Computed values

MS1 run on Na₃Sr₃AsSb₂ (P-62m) finished: mean atomic volume = 30.9 Å³ per atom
DD-PBE0 run on silver thallium bismuth chloride Ag₂TlBiCl₆ (R3), +3% isotropic strain within the (0001) plane finished: theoretical direct band gap = 4.909 eV
rVV10 run on SnZnSeTe (Pmn2₁) finished: ρ_calc = 5.279 g/cm³, mean distance to the closest neighbouring atom = 2.705 Å, a-axis length = 4.275 Å, lattice constant b = 12.67 Å, unit cell dimension c = 4.538 Å, average Zn-site bond length (3 nearest neighbors) = 2.635 Å
PET-OMAD-S (machine-learned potential) run on Au-Al compound Au₃Al₂ (I4/mmm) finished: G_Hill = 23.65 GPa, VRH-averaged elastic modulus E = 66.92 GPa, second-order elastic constant C11 = 136.9 GPa, second-order elastic constant C12 = 122.6 GPa, second-order elastic constant C13 = 107.6 GPa, second-order elastic constant C33 = 266.3 GPa
PBEsol run on Ba₃OS₂ (P-3m1), uniaxial [1-100] strain of +2.4% finished: strain energy Es = 2.128 meV per atom, σ_uniaxial (tensile > 0) = 1.010 GPa
HSE06 run on yttrium scandium aluminum nitride YSc₂AlN₄ (Cmmm) finished: theoretical electronic band gap = 1.21 eV
v2-sregTM run on Hf-Mo-Ag compound Hf₂MoAg (Fm-3m) finished: near-Fermi-level density of states (DOS, window half-width ≈ 0.2 eV) = 0.711 states/eV per atom, average band velocity magnitude at EF = 4.334 10⁵ m/s
PBEsol run on Au₂Ga₂Se₃S (Cm) finished: bulk elastic modulus = 31 GPa
r2SCAN+D3(BJ) run on PtSSe (R-3m), applied [1-100]–[0001] shear of +3.6% finished: strain energy Es = 0.932 meV per atom, shear stress = 0.348 GPa
optPBE-vdW run on Ca-Mg-In compound CaMgIn₂ (Fm-3m) finished: G_Hill = 17.73 GPa, VRH-averaged elastic modulus E = 45.73 GPa, second-order elastic constant C11 = 57.28 GPa, second-order elastic constant C12 = 25.68 GPa, second-order elastic constant C44 = 19.15 GPa, νH = 0.289
PET-OMAD-S (machine-learned potential) run on barium strontium arsenide Ba₂SrAs₂ (P-3m1), +0.75% isotropic strain within the (0001) plane finished: mean atomic volume = 35.5 Å³ per atom
r2SCAN run on Ba-Zr-Au-Ga compound BaZrAu₂Ga₂ (Amm2) finished: a-axis length = 7.887 Å, lattice constant b = 4.495 Å, unit cell dimension c = 7.802 Å, ρ_calc = 9.149 g/cm³, mean distance to the closest neighbouring atom = 2.817 Å, average distance from Zr to its 12 nearest neighbors = 2.977 Å